DFT results

- aminated monoclinic HfO2(001), with 3.8 bridging NH2 and 3.8 bridging OH per nm², surface N atom (bonded to 2 H, O and Hf; donating an H bond to F; 0.2 Å above the adsorbate-free surface's top heavy atom) beside reacted ClF3 (split into ClF (with no bond to the surface) and 2 × F (on Hf)), coverage 0.95 per nm²: r²SCAN on r²SCAN+rVV10 geometries (remark: the surface is metastable, as it has a lower form; other products may be lower) Bader charge of N (ground state) -0.77 e